DFT results

crystal; symmetry; system; method; result
titanium tin selenide TiSnSe4; P2/m, no. 10; freestanding sheet, layer number N = 1; DFT-LDA; formation enthalpy -0.64 eV atom⁻¹
cobalt nickel silicide Co3NiSi4; R3, no. 146; neutral v_Si (next to 6 Co, 1 Ni and 6 Si), 32-atom supercell, elemental reference states; r2SCAN meta-GGA; ΔEf 1.32 eV
GeTe (germanium(II) telluride); Pnma, no. 62; (001) surface, thickness t = 6.4 Å; DFT (PBE); surface energy σ 0.30 J m-2
Cd4Te3Se; P-43m; -; DFT (PBE); volume 34.7 Å³ per atom
m-zirconium(IV) oxide (010) surface; -; thickness t = 5.2 Å; DFT-LDA; ionisation energy 4.04 eV
Pb2NiWO6 (lead nickel tungstate); Fm-3m, no. 225; -; r2SCAN meta-GGA; me* 2.19 m_0
Sc2InN3; P-3m1; -; DFT (PBE); computed lowest direct bandgap 2.114 eV
silver iron arsenide AgFeAs; P4/nmm, no. 129; -; MACE-MPA-0 (machine-learned potential); lowest Γ-point phonon frequency excluding acoustic modes (imaginary reported as negative) 68.10 cm-1
Lu2Pd2In; P4/mbm; Cu substituting for Pd, 12.5% Cu; DFT (PBEsol); "a 7.534 angstrom; cell parameter along the c axis 3.566 angstrom; mean distance between the dopant and its 9 nearest neighbours 2.853 angstrom; lattice volume change on a per-atom basis -0.584 %"
molybdenum rhenium sulfide MoReS4; C2/m, no. 12; freestanding sheet, N = 2 layers; PBE+D3(BJ); mean density of states in a window of roughly ±0.2 eV centred on EF 0.462 states/eV per atom
RuCuAl4 intermetallic; R-3m, no. 166; neutral Ru_Cu, supercell size: 24 atoms; LAK; mean density of states in a window of roughly ±0.4 eV centred on EF 0.421 states/eV per atom
ZnSiN2 (zinc silicon nitride); P3m1, no. 156; neutral v_N (next to 3 Si and 1 Zn), supercell size: 36 atoms; PBE+D3; "total spin moment per cell 1 μB; max. atomic spin moment ms 0.247 μB"